Calculated properties

[optB88-vdW] Ni4CuAl5 (P4/mmm), (101)-oriented surface, 8.5 Å film: calculated bandgap = 0.0 eV